According to harmonic transition-state theory on r2SCAN+rVV10//rev-vdW-DF2, H abstraction from the hfac ligand, Rh(hfac)(CO)₂* → Rh(CF₃C(O)CC(CF₃)O)(CO)₂* + H*, on Si-covered Rh(211) (4.5 nm⁻²) (1.78 nm² cell, hfac: hexafluoroacetylacetonate) (remark: the same calculation in rev-vdW-DF2 missed its lab check on clean surfaces' barriers; the slab's lower magnetic state isn't used; may be too fast, as any rise to the separated fragments isn't counted) has a log10 of the forward rate constant in s⁻¹ at 200 °C of 4.6, a log10 of the forward rate constant in s⁻¹ at 300 °C of 6.1, a log10 of the forward rate constant in s⁻¹ at 400 °C of 7.1 and a log10 of the reactive sticking probability at 300 °C of 0.0. At the harmonic transition-state theory on rev-vdW-DF2 level, the reaction Ru(EtCp)(dmpd)* → Ru(dmpd)* + (EtCp)* on Ru(10-15) precovered with 5.9 CO per nm² (1.69 nm² cell, dmpd: 2,4-dimethylpentadienyl) (remark: this method missed its lab check on clean surfaces' barriers; any barrier to entering the layer is left out; no saddle was found on the path; may be too fast, as any rise to the separated fragments isn't counted) shows a log10 of the reactive sticking probability at 300 °C, assuming no blocking by the layer of 0.0. At the RPBE//rev-vdW-DF2 level, the reaction Co(iPr-dad)2* → Co(iPr-dad)* + iPr-dad* on Si-terminated CoSi2(111) precovered with 2.0 N(CH3)2 per nm² (1.49 nm² cell, iPr-dad: 1,4-diisopropyl-1,4-diazabutadiene) (remark: the barrier may be too high, as the path starts above the reactants' lowest state; DFT didn't follow the whole path; it binds differently on the clean surface) shows an ETS(covered) − ETS(clean), both relative to the gas phase of 3.66 eV. According to DFT-PBEsol, an ordered alloy with Te on 1 of 16 Mo sites in Mo (Im-3m) (neutral Mo15Te cell of symmetry Pm-3m, in tension along [100], other stresses relaxed) (remark: not checked against measurements; earlier instabilities weren't tested) has a theoretical tensile strength, taken at the first true-stress peak of 22.2 GPa, an engineering strain at the peak of the tensile stress–strain curve of 12.5 % and a solute-induced relative change in the host's ideal strength in tension of -26.2 %. At the ωB97M-V//ωB97X-D3(BJ) level, gaseous Hf(OMe)3(py) (name: trimethoxo(pyridine)hafnium) (remark: not checked against measurements) shows an AIE of 4.51 eV. According to r2SCAN+rVV10//rev-vdW-DF2, the reaction Ir(MeCp)(cod)* → Ir(cod)* + (MeCp)* on Ir(211) precovered with 1.1 (MeCp) per nm² (1.82 nm² cell, cod: 1,5-cyclooctadiene) (remark: the same calculation in rev-vdW-DF2 missed its lab check on clean surfaces' barriers) has a transition-state energy relative to the gas-phase reactant of -4.27 eV. According to r2SCAN+rVV10, a 3-atom Ta cluster on bare GaN(10-10) (lowest form found, unreacted with the surface) (remark: this method missed its lab check; the intact adatom is only metastable; rests on an intact structure that is metastable against reacting with the surface; the flat form isn't level) has a binding energy per atom relative to isolated adatoms (positive = bound) of 0.08 eV and an energy cost of splitting off one atom as an isolated adatom of 0.78 eV. At the PBE0-D3(BJ)//ωB97X-D3(BJ) level, NiPr₂⁻ formation from PCl₂(NiPr₂) by gas-phase DEA with loss of neutral PCl₂ (remark: not checked against measurements) shows a reaction threshold energy from thermochemistry at 0 K of 2.32 eV. According to DFT-PBEsol, the band of the C-H stretch of CH2 bonded to C and N (the lower in wavenumber of 2 such; one mode per cell) at the reacting site after the step Hf(NEtMe)4 → Hf(NEtMe)3* + NEtMe* on p(2×2) asymmetric-dimer phase of bare Ge(100) (A_cell = 1.3 nm²) (remark: not checked against measurements; another conformer than in r2SCAN+rVV10; the product may have lower forms; rough, from few k-points) has an IIR per cell (in-plane, x + y) of 120 km/mol. At the r2SCAN ΔSCF level, a pair made of a Ga atom occupying an Al lattice site and a Ca atom occupying an Al lattice site in alpha-Al₂O₃ (charge -1, atom: O with 2 Al at 1.80 to 1.90 Å, 1 Ga at 1.88 Å and 1 Ca at 2.28 Å, 1.9 Å from the defect) (remark: such values missed their lab check) shows an O 1s core-level binding energy shift from the defect-free crystal of -0.92 eV, an initial-state O 1s binding-energy shift with respect to the pristine crystal of -0.74 eV and a screening contribution to the O 1s binding-energy shift with respect to the pristine crystal of -0.18 eV. According to PBEsol ΔSCF on r2SCAN+rVV10 geometries, a surface Zr atom (bonded to 6 O, and to N of the adsorbate; 1.0 Å below the adsorbate-free surface's top heavy atom) beside the adsorbed product of the step O-H* + Zr(NMe2)4 → O-Zr(NMe2)3* + HNMe2 on (001)-oriented monoclinic ZrO₂ after surface hydroxylation (7.5 × 10¹⁴ OH/cm² in bridging sites) (at a coverage of 0.93/nm²) (remark: its lab check passed, but had no case like this; the product may have lower forms; less sure for a transition metal in a compound) has a ΔEB(Zr 3d5/2) relative to the substrate line of -0.14 eV. At the G0W0@ωB97X-D3(BJ)//ωB97X-D3(BJ) level, gaseous Cu(NH2)(acac) (name: (acetylacetonato)(amido)copper) (remark: not checked against measurements) shows a binding energy of occupied level 13 counted down from the HOMO, degenerate levels counted once of 11.5 eV, a binding energy of occupied level 14 counted down from the HOMO, degenerate levels counted once of 11.5 eV, a binding energy of occupied level 15 counted down from the HOMO, degenerate levels counted once of 12.5 eV, a binding energy of occupied level 16 counted down from the HOMO, degenerate levels counted once of 12.7 eV, a binding energy of occupied level 17 counted down from the HOMO, degenerate levels counted once of 12.7 eV and a binding energy of occupied level 18 counted down from the HOMO, degenerate levels counted once of 13.1 eV.